DFT results

cubic iron silicide FeSi$_{2}$ (Fm$\bar{3}$m, no. 225)
functional: Meep, on r2SCAN
ER of the wire-grid polarizer (WGP) at 193 nm: 29.0 dB
pass-axis transmittance of the wire grid at 193 nm: 37 %

tetragonal Mg-Au-Bi compound Mg$_{5}$Au$_{4}$Bi (P4/mmm, no. 123), gap: HSE06, wavelength: 193, period: 100, width: 30, height: 150
functional: Meep, on PBEsol
ER of the wire-grid polarizer (WGP) at 193 nm: 6.2 dB
pass-axis transmittance of the wire grid at 193 nm: 21 %

orthorhombic CaTiO3 (Pnma)
functional: Meep, on r2SCAN with the gap of HSE06
ER of the wire-grid polarizer (WGP) at 193 nm: 22.9 dB
pass-axis transmittance of the wire grid at 193 nm: 27 %

Ba2CuTeO6 (C2/m, monoclinic)
functional: Meep, on r2SCAN+U with the gap of HSE06
ER of the wire-grid polarizer (WGP) at 193 nm: 9.1 dB
pass-axis transmittance of the wire grid at 193 nm: 58 %

Ti6N (P-31m)
functional: Meep, on r2SCAN
ER of the wire-grid polarizer (WGP) at 193 nm: 15.0 dB
pass-axis transmittance of the wire grid at 193 nm: 28 %

monoclinic vanadium selenide V$_{2}$Se$_{3}$ (C2/m, no. 12)
functional: Meep, on r2SCAN+rVV10 with the gap of HSE06
ER of the wire-grid polarizer (WGP) at 193 nm: 14.3 dB
pass-axis transmittance of the wire grid at 193 nm: 25 %

KOsO3 (Pm-3m)
functional: Meep, on r2SCAN with the gap of HSE06
ER of the wire-grid polarizer (WGP) at 193 nm: 5.8 dB
pass-axis transmittance of the wire grid at 193 nm: 39 %

trigonal GeSb$_{4}$S$_{4}$ (P$\bar{3}$m1, no. 164)
functional: Meep, on r2SCAN+D4
ER of the wire-grid polarizer (WGP) at 193 nm: 7.9 dB
pass-axis transmittance of the wire grid at 193 nm: 23 %

rhombohedral potassium mercury arsenide K$_{4}$HgAs$_{2}$ (R$\bar{3}$m, no. 166)
functional: Meep, on r2SCAN with the gap of HSE06
ER of the wire-grid polarizer (WGP) at 193 nm: 11.5 dB
pass-axis transmittance of the wire grid at 193 nm: 23 %

trigonal manganese niobium oxide Mn$_{3}$Nb$_{6}$O$_{11}$ (P$\bar{3}$m1, no. 164), gap: HSE06, wavelength: 193, period: 100, width: 30, height: 225
functional: an index that was given by hand
remark: with an index that was given by hand
ER of the wire-grid polarizer (WGP) at 193 nm: 57.2 dB
pass-axis transmittance of the wire grid at 193 nm: 16 %
193 nm refractive index (RI) of the film: 2.03
optical constant k of the film at 193 nm: 1.19

monoclinic zinc ruthenium oxide ZnRuO$_{4}$ (P2/c, no. 13), gap: HSE06, wavelength: 193, period: 100, width: 30, height: 100
functional: Meep, on r2SCAN with the gap of HSE06
ER of the wire-grid polarizer (WGP) at 193 nm: 25.2 dB
pass-axis transmittance of the wire grid at 193 nm: 42 %

monoclinic scandium telluride Sc$_{2}$Te$_{3}$ (C2/m, no. 12)
functional: Meep, on r2SCAN+rVV10 with the gap of HSE06
ER of the wire-grid polarizer (WGP) at 193 nm: 21.6 dB
pass-axis transmittance of the wire grid at 193 nm: 27 %

trigonal lanthanum bismuth selenide La$_{3}$Bi$_{2}$Se (P$\bar{3}$m1, no. 164), gap: HSE06, wavelength: 193, period: 100, width: 30, height: 150
functional: Meep, on PBEsol
ER of the wire-grid polarizer (WGP) at 193 nm: 16.8 dB
pass-axis transmittance of the wire grid at 193 nm: 31 %

tetragonal Sr-Gd-Bi compound SrGdBi (I4/mmm, no. 139)
functional: Meep, on r2SCAN
ER of the wire-grid polarizer (WGP) at 193 nm: 13.2 dB
pass-axis transmittance of the wire grid at 193 nm: 26 %

monoclinic barium lead oxide Ba$_{2}$Pb$_{3}$O$_{8}$ (C2/m, no. 12)
functional: Meep, on r2SCAN with the gap of HSE06
ER of the wire-grid polarizer (WGP) at 193 nm: 15.7 dB
pass-axis transmittance of the wire grid at 193 nm: 43 %

XA-type Fe$_{2}$CoSi
functional: Meep, on r2SCAN
ER of the wire-grid polarizer (WGP) at 193 nm: 29.1 dB
pass-axis transmittance of the wire grid at 193 nm: 27 %

hexagonal gadolinium indium oxide GdInO$_{3}$ (P6$_{3}$cm, no. 185)
functional: Meep, on r2SCAN with the gap of HSE06
ER of the wire-grid polarizer (WGP) at 193 nm: 13.6 dB
pass-axis transmittance of the wire grid at 193 nm: 47 %

monoclinic rubidium silver hafnium telluride RbAgHfTe$_{3}$ (P2$_{1}$/m, no. 11)
functional: Meep, on r2SCAN with the gap of HSE06
ER of the wire-grid polarizer (WGP) at 193 nm: 24.4 dB
pass-axis transmittance of the wire grid at 193 nm: 28 %

Sc2NiAs (Amm2)
functional: Meep, on r2SCAN+rVV10
ER of the wire-grid polarizer (WGP) at 193 nm: 20.9 dB
pass-axis transmittance of the wire grid at 193 nm: 28 %

Sc4GeTe3 (Cmmm)
functional: Meep, on r2SCAN+rVV10
ER of the wire-grid polarizer (WGP) at 193 nm: 24.8 dB
pass-axis transmittance of the wire grid at 193 nm: 28 %

NaSrGaF6 (P212121)
functional: Meep, on r2SCAN with the gap of HSE06
ER of the wire-grid polarizer (WGP) at 193 nm: 0.0 dB
pass-axis transmittance of the wire grid at 193 nm: 97 %

1T-TiSe$_{2}$
functional: Meep, on r2SCAN+D4
ER of the wire-grid polarizer (WGP) at 193 nm: 9.2 dB
pass-axis transmittance of the wire grid at 193 nm: 23 %

trigonal Ge$_{2}$Sb$_{2}$Se$_{5}$ (P$\bar{3}$m1, no. 164)
functional: Meep, on r2SCAN+D4 with the gap of HSE06
ER of the wire-grid polarizer (WGP) at 193 nm: 5.6 dB
pass-axis transmittance of the wire grid at 193 nm: 20 %

Tm2Cr2C3 (C2/m)
functional: Meep, on r2SCAN
ER of the wire-grid polarizer (WGP) at 193 nm: 22.9 dB
pass-axis transmittance of the wire grid at 193 nm: 28 %

orthorhombic cesium silver fluoride Cs$_{2}$Ag$_{2}$F$_{5}$ (Imma, no. 74)
functional: Meep, on r2SCAN+rVV10
ER of the wire-grid polarizer (WGP) at 193 nm: 5.1 dB
pass-axis transmittance of the wire grid at 193 nm: 62 %

trigonal Sc$_{3}$N$_{2}$S (P$\bar{3}$m1, no. 164)
functional: Meep, on r2SCAN+rVV10
ER of the wire-grid polarizer (WGP) at 193 nm: 31.8 dB
pass-axis transmittance of the wire grid at 193 nm: 26 %

NaSrZrSbO6 (F-43m)
functional: Meep, on r2SCAN with the gap of HSE06
ER of the wire-grid polarizer (WGP) at 193 nm: 2.0 dB
pass-axis transmittance of the wire grid at 193 nm: 81 %

rhombohedral AlGeSe (R$\bar{3}$m, no. 166), gap: G0W0, wavelength: 193, period: 100, width: 30, height: 150
functional: Meep, on r2SCAN with the gap of G0W0 from r2SCAN
ER of the wire-grid polarizer (WGP) at 193 nm: 24.2 dB
pass-axis transmittance of the wire grid at 193 nm: 35 %

Ca2AlCrO5 (Ima2)
functional: Meep, on r2SCAN with the gap of HSE06
ER of the wire-grid polarizer (WGP) at 193 nm: 5.7 dB
pass-axis transmittance of the wire grid at 193 nm: 69 %

hexagonal silver vanadium sulfide AgVS$_{2}$ (P6$_{3}$/mmc, no. 194)
functional: Meep, on r2SCAN
ER of the wire-grid polarizer (WGP) at 193 nm: 12.9 dB
pass-axis transmittance of the wire grid at 193 nm: 25 %

alpha-CuAlCl$_{4}$
functional: Meep, on r2SCAN with the gap of HSE06
ER of the wire-grid polarizer (WGP) at 193 nm: 7.1 dB
pass-axis transmittance of the wire grid at 193 nm: 63 %

rhombohedral gold cadmium arsenide Au$_{4}$Cd$_{10}$As (R3m, no. 160)
functional: Meep, on r2SCAN
ER of the wire-grid polarizer (WGP) at 193 nm: 3.0 dB
pass-axis transmittance of the wire grid at 193 nm: 16 %